{"formula": "ordered Sn0.25Ge0.75", "sg": "No. 160", "case": "neutral missing Sn atom, calculated in a cell of 28 atoms", "xc": "DFT-PBEsol", "mean outward shift of the defect site's first shell of neighbours [Å]": -0.581, "largest shift of a host atom [Å]": 0.701}
{"formula": "Pt2TiSe6", "sg": "No. 164", "case": "neutral missing Ti atom, calculated in a cell of 36 atoms", "xc": "PBE+D3(BJ)", "mean outward shift of the defect site's first shell of neighbours [Å]": -0.017, "largest shift of a host atom [Å]": 0.143}
{"formula": "Al5InN6", "sg": "P2/m", "case": "neutral Al vacancy (site 3 of 3), 24-atom cell", "xc": "DFT-PBEsol", "mean outward shift of the defect site's first shell of neighbours [Å]": 0.093, "largest shift of a host atom [Å]": 0.112}
{"formula": "ordered PtS0.5Se1.5", "sg": "No. 8", "case": "neutral missing S atom, calculated in a cell of 36 atoms", "xc": "PBE+D3(BJ)", "mean outward shift of the defect site's first shell of neighbours [Å]": 0.022, "largest shift of a host atom [Å]": 0.141}
{"formula": "Al2YInN4", "sg": "No. 156", "case": "neutral missing In atom, calculated in a cell of 32 atoms", "xc": "DFT-PBE", "mean outward shift of the defect site's first shell of neighbours [Å]": 0.122, "largest shift of a host atom [Å]": 0.174}
{"formula": "ordered WS0.25Se1.75", "sg": "No. 156", "case": "neutral missing Se atom (site 6 of 7), calculated in a cell of 36 atoms", "xc": "PBE+D3(BJ)", "mean outward shift of the defect site's first shell of neighbours [Å]": -0.055, "largest shift of a host atom [Å]": 0.061}
{"formula": "chalcopyrite beryllium silicon nitride", "case": "neutral Be-on-Si antisite defect, calculated in a cell of 32 atoms", "xc": "DFT-r2SCAN", "mean outward shift of the defect site's first shell of neighbours [Å]": 0.029, "largest shift of a host atom [Å]": 0.048}
{"formula": "proustite (silver thioarsenite)", "case": "neutral Ag-on-As antisite defect, calculated in a cell of 28 atoms", "xc": "DFT-PBEsol", "mean outward shift of the defect site's first shell of neighbours [Å]": 0.046, "largest shift of a host atom [Å]": 0.431}
{"formula": "ordered W0.5Mo0.5SSe", "sg": "No. 156", "case": "neutral missing S atom (site 1 of 4), calculated in a cell of 36 atoms", "xc": "PBE+D3(BJ)", "mean outward shift of the defect site's first shell of neighbours [Å]": 0.015, "largest shift of a host atom [Å]": 0.082}
{"formula": "rutile vanadium dioxide", "case": "neutral missing O atom, calculated in a cell of 24 atoms", "xc": "DFT-PBEsol", "mean outward shift of the defect site's first shell of neighbours [Å]": 0.324, "largest shift of a host atom [Å]": 0.383}
{"formula": "Sc3ThAs4", "sg": "No. 221", "case": "neutral missing Th atom, calculated in a cell of 32 atoms", "xc": "DFT-r2SCAN", "mean outward shift of the defect site's first shell of neighbours [Å]": -0.094, "largest shift of a host atom [Å]": 0.094}
{"formula": "ordered MoS0.5Se0.5Te", "sg": "No. 156", "case": "neutral S-on-Se antisite defect (site 1 of 2), calculated in a cell of 36 atoms", "xc": "rev-vdW-DF2", "mean outward shift of the defect site's first shell of neighbours [Å]": -0.041, "largest shift of a host atom [Å]": 0.041}